We ran r2SCAN+D4 on (H2OCl)(SO3Cl) (Cm) and found that its density is 2.15 g/cm³ and its energy above competing phases is 139 meV/atom.
When KI (Cmcm) is calculated with PBE, the density is 3.11 g/cm³, the energy above competing phases is 49 meV/atom and the cohesive energy is 2.54 eV/atom. When KI (Fm-3m) is measured, the cohesive energy is 124 kcal/mol. When KI (cubic, Fm-3m) is measured, the density is 3.13 g/cm³ (specific gravity).
We ran r2SCAN+rVV10 on Fe₂O₃(OH) (P1̄) and found that its density is 4.51 g/cm³ and its cohesive energy is 4.79 eV/atom.
We ran r2SCAN+U on FeScAs₂O₈ (P2/m) and found that its density is 5.14 g/cm³.
When V3Te4 (C2/m) is calculated with PBE, the density is 6.74 g/cm³, the energy above competing phases is 7 meV/atom, the cohesive energy is 4.01 eV/atom and the states at Fermi level is 0.88 per eV per atom.
When Li₃PaO₄ (I4/mmm) is calculated with r2SCAN, the density is 6.15 g/cm³ and the cohesive energy is 5.71 eV/atom.
When K2Lu2MnO5 (R3m) is calculated with r2SCAN, the density is 6.30 g/cm³, the energy above competing phases is 33 meV/atom and the cohesive energy is 5.54 eV/atom.
We ran r2SCAN on Na3MgNbO5 (P-1) and found that its density is 3.97 g/cm³, its energy above competing phases is 84 meV/atom and its cohesive energy is 5.02 eV/atom.
We ran r2SCAN on LiMg (R-3m) and found that its density is 1.26 g/cm³, its energy above competing phases is -9 meV/atom, its cohesive energy is 1.69 eV/atom and its states at Fermi level is 0.38 per eV per atom.
We ran r2SCAN+rVV10 on SmAsTe (Pnma) and found that its density is 7.48 g/cm³ and its energy above competing phases is -80 meV/atom.
We ran r2SCAN+U on Zn₂FeScO₅ (P6₃/mmc) and found that its density is 4.96 g/cm³ and its energy above competing phases is 24 meV/atom.
We ran r2SCAN on RbMgCoF₆ (Imma) and found that its density is 3.77 g/cm³, its energy above competing phases is 19 meV/atom and its cohesive energy is 4.34 eV/atom.